DFT-r2SCAN predicts that Ba1 Ge1 Ru1 Zn2 in P4/mmm has an interband part of Im ε(ω) at a photon energy of 0.5 eV of 0.39, an interband part of Im ε(ω) at a photon energy of 0.75 eV of 0.83, an interband part of Im ε(ω) at a photon energy of 1 eV of 2.3, an interband part of Im ε(ω) at a photon energy of 1.25 eV of 4.1, an interband part of Im ε(ω) at a photon energy of 1.5 eV of 5.4 and an interband part of Im ε(ω) at a photon energy of 2 eV of 12.

DFT-r2SCAN predicts that Al1 Mo2 Sc1 in F-43m has an interband part of Im ε(ω) at a photon energy of 0.5 eV of 68, an interband part of Im ε(ω) at a photon energy of 0.75 eV of 76, an interband part of Im ε(ω) at a photon energy of 1 eV of 73, an interband part of Im ε(ω) at a photon energy of 1.25 eV of 51, an interband part of Im ε(ω) at a photon energy of 1.5 eV of 31 and an interband part of Im ε(ω) at a photon energy of 2 eV of 20.